Calculated properties

[PBEsol ΔSCF on HSE06 geometries] nitrided SiO2 on Si(001), Si atom (bonded to 3 O at 1.61 to 1.63 Å and 1 N at 1.72 Å; 0.9 Å into the amorphous SiO2 from the interface) in a stack (remark: atoms' shifts narrowly missed their lab check; one small model of the interface; the frozen core made Si's shifts 12% too large in test molecules; includes this model's interface dipole): core-level shift (CLS) of Si 2p from its mean binding energy at interior sites of the silicon layer = 3.22 eV, Si 2p XPS shift (initial-state part, referenced to the average peak position inside the Si) = 1.48 eV, final-state contribution to the Si 2p core-level shift relative to the mean line inside the silicon = 1.74 eV